Calculated properties

Ti2NbC3 (Immm) by DFT-r2SCAN -> crystal density 5.91 g/cm³, energy relative to competing phases -4 meV atom⁻¹, E_coh 7.34 eV/atom, density of states at the Fermi level 0.27 per eV per atom
La3MoO6 (R-3) by r²SCAN+U -> crystal density 6.12 g/cm³, energy relative to competing phases 45 meV atom⁻¹
ThCe2O6 (Immm) by DFT-r2SCAN -> crystal density 8.12 g/cm³, energy relative to competing phases 7 meV atom⁻¹, E_coh 7.31 eV/atom
MgTl2Cl4 (Cmce) by DFT-r2SCAN -> crystal density 4.87 g/cm³, energy relative to competing phases 8 meV atom⁻¹, E_coh 3.19 eV/atom
α-SrSiO3 by DFT-r2SCAN -> crystal density 3.65 g/cm³, energy relative to competing phases -57 meV atom⁻¹, E_coh 6.27 eV/atom; vs experiment: density = 3.65 g/cm³ (monoclinic)
In8Se (I4/mmm) by DFT-r2SCAN -> crystal density 6.95 g/cm³, E_coh 2.47 eV/atom, density of states at the Fermi level 0.45 per eV per atom
AgAsO2 (C2) by DFT-r2SCAN -> crystal density 5.35 g/cm³, energy relative to competing phases 53 meV atom⁻¹, E_coh 3.74 eV/atom
BaTa4O6 (P4/mmm) by r²SCANh -> crystal density 11.17 g/cm³, energy relative to competing phases 15 meV atom⁻¹
IrYGe (Pnma) by DFT-r2SCAN -> crystal density 10.39 g/cm³, energy relative to competing phases 24 meV atom⁻¹, E_coh 6.03 eV/atom, density of states at the Fermi level 0.52 per eV per atom
Pb2PtO6 (Pnnm) by DFT-r2SCAN -> crystal density 9.39 g/cm³, energy relative to competing phases 18 meV atom⁻¹, E_coh 4.02 eV/atom
Ga4SnSb2Se (I-42m) by r²SCAN+rVV10 -> crystal density 5.44 g/cm³, energy relative to competing phases 47 meV atom⁻¹, E_coh 3.21 eV/atom
Ba3Ir2O9 (R-3m) by DFT-r2SCAN -> crystal density 7.98 g/cm³, energy relative to competing phases 10 meV atom⁻¹, E_coh 5.18 eV/atom
Y3AuO (Pnma) by r²SCAN+rVV10 -> crystal density 7.60 g/cm³, energy relative to competing phases -6 meV atom⁻¹, E_coh 5.67 eV/atom, density of states at the Fermi level 0.12 per eV per atom
KNaEuNbO5 (P4/nmm) by DFT-r2SCAN -> crystal density 4.86 g/cm³, energy relative to competing phases -18 meV atom⁻¹, E_coh 5.51 eV/atom
CrBiLaO6 (Cc) by r²SCAN+U -> crystal density 6.53 g/cm³, energy relative to competing phases 144 meV atom⁻¹
Tb2SeS2 (Pnma) by DFT-r2SCAN -> crystal density 6.77 g/cm³, energy relative to competing phases -4 meV atom⁻¹